Computed values

| Compound | Space group | Functional | Result | experimental value |
|---|---|---|---|---|
| NbZnAl2 | I4/mmm | r2SCAN | density 5.72 g/cm³; energy above competing phases 8 meV/atom; cohesive energy 4.17 eV/atom; states at Fermi level 0.24 per eV per atom | - |
| vanadium rhenium ruthenium silicide (V$_2$Re$_2$RuSi) | #65 | r2SCAN | density 12.53 g/cm³; energy above competing phases 21 meV/atom; cohesive energy 6.39 eV/atom; states at Fermi level 0.24 per eV per atom | - |
| LaAg(CO$_3$)$_2$ | #146 | r2SCAN | density 4.94 g/cm³; energy above competing phases 47 meV/atom; cohesive energy 5.83 eV/atom | - |
| PdTeI | #131 | r²SCAN+rVV10 | density 6.81 g/cm³; energy above competing phases -36 meV/atom; cohesive energy 3.15 eV/atom; states at Fermi level 0.31 per eV per atom | - |
| SnSO4 | Pnma | r²SCAN+rVV10 | density 4.31 g/cm³; energy above competing phases 54 meV/atom; cohesive energy 4.51 eV/atom | density 4.15 g/cm³ |
| CaZn$_2$ intermetallic | #191 | PBEsol | density 4.55 g/cm³; states at Fermi level 0.66 per eV per atom | - |
| Sn$_2$OF$_2$ | #12 | r2SCAN | density 5.11 g/cm³; energy above competing phases 8 meV/atom; cohesive energy 4.22 eV/atom | density 5.11 g/cm³ (single crystal, measured density) |
| lithium strontium nitride (LiSrN) | #160 | r²SCAN+rVV10 | density 3.62 g/cm³; energy above competing phases 100 meV/atom; cohesive energy 3.33 eV/atom | - |